Simulation summary

zb-GaN:Mg,Mo with Mg on 6.25% and Mo on 2.08% of cation sites, zero external stress, random alloy modelled by one Ga44Mg3MoN48 SQS | HSE06 on r2SCAN+rVV10 geometries (remark: not checked against measurements) | VBO vs. wurtzite phase, anion-site alignment -0.09 eV | ΔE_c relative to wurtzite (anion-aligned) 0.21 eV